Simulation summary

DFT (r2SCAN) predicts that Mn4Al3Ga9 [P2/m, No. 10] has a magnetic moment per atom of 0.3 μB per atom.
DFT-PBEsol gives the (100) surface of Sr2IrNiO6 [I4/m] (8.2 Å film) a magnetic moment per atom of 0.4 μB per atom.
DFT-PBEsol gives a (110) slab of Cr4Al (~9 Å thick ({310} of the parent cubic lattice), outermost Cr replaced by Mn) (remark: doubtful) a magnetic moment per atom of 0.3 μB per atom.
SOGGA predicts that the (10-10) surface of PdNi3 [R-3m] (5.2 Å film) has a magnetic moment per atom of 0.6 μB per atom.